crystal & space group & case & functional & remark & calculated energy gap [eV] \\
\hline
Hf2ZrS2Se4 & P3m1 & - & HSE06+D3(BJ) & - & 1.1 \\
Bi₂Mg₂Sr & I4/mmm, No. 139 & +2% biaxial strain in the (001) plane & GW (G0W0 from r2SCAN) & doubtful: the step to a band edge, which was taken from another method's bands, may not hold here & 0.4 \\
Zn₃CdSeTe₃ & Amm2, No. 38 & - & HSE06 & - & 1.8 \\
B₄PAsSb₂ & R3m, No. 160 & +0.5% uniaxial strain along [11-20] & DSH & - & 1.0 \\